Crystal	Symmetry	Method	Remark	Bulk modulus [GPa]
AgCuZnSiSe4	I-4	PET-OMat-S (machine-learned potential)	-	56
monoclinic strontium aluminum tantalate	C2/m	MACE-MPA-0 (machine-learned potential)	-	161
tetragonal potassium thiogallate	I4/mcm	DFT-PBEsol	-	30
trigonal Al8YSr3	P3m1	DFT-PBEsol	-	58
CsPbInCl6	P312	AM05	-	12
orthorhombic WNbS4	Amm2	GFN1-xTB (tight binding)	doubtful: it relaxed to a cell whose proportions differ from the given one's by over 8%	58
tetragonal Zn5S2Se2Te	I-4m2	PET-OMat-S (machine-learned potential)	-	57
HfPtCuZn	F-43m	PET-OMAD-S (machine-learned potential)	-	162
Mg2BeP2	P3m1	DFT-PBEsol	-	68
triclinic Bi3SbGe2O10	P1	DFT-PBEsol	-	64
trigonal SeAs2O6F2	P-3	SevenNet-l3i5+D3(BJ) (machine-learned potential)	-	27
monoclinic Cr3Rb3Se5S	Cm	MACE-MPA-0 (machine-learned potential)	-	45